Simulation summary

Task: estimate the GGA-PBE result for monoclinic SnZn2GeN4 [No. 7] (uniaxial [001] strain of +0.75%).
Answer: computed band gap 0.70 eV

Q: What does HSE06@PBE give for tetragonal bismuth oxychloride [No. 129]?
A: The computed band gap is 3.62 eV.
Experimentally, BiOCl (P4/nmm) has a band gap of 3.19 eV (indirect).

Q: What does PBE+U give for rhombohedral Fe2Rh3AgO8 [No. 160]?
A: The lattice constant a is 6.260 Å and the unit-cell edge length c is 14.57 Å.

Task: estimate the PET-OMat-S (machine-learned potential) result for hexagonal Co2La2I [No. 187].
Answer: G_VRH 24.77 GPa, isotropic Young's modulus in the Voigt–Reuss–Hill (VRH) scheme 63.92 GPa, c11 93.83 GPa, c12 44.18 GPa, c13 21.49 GPa and c33 96.75 GPa

Task: estimate the GGA-PBEsol result for trigonal AgYOS [No. 156] (remark: without LO-TO splitting).
Answer: highest optical phonon frequency at Γ 479 1/cm

Task: estimate the PBE0@PBE result for orthorhombic ordered Ge0.5Si0.5C [No. 38].
Answer: computed band gap 2.87 eV

Q: What does revPBE give for rhombohedral AlGa2ScO6 [No. 146] ([11-20], [1-100] shear strain component = +2.4%)?
A: The CBM effective mass is 0.37 m0.

Q: What does GGA-PBE give for α-molybdenum disilicide?
A: The mean density of states in a window of roughly ±0.2 eV centred on E_F is 0.084 states/eV per atom.